DFT results

DFT (r2SCAN) gives Mg3CdAsSe2I in P1, No. 1 a mixing energy relative to Cd4AsSe2I and Mg4AsSe2I in the I-4 structure of -5.222 meV/atom.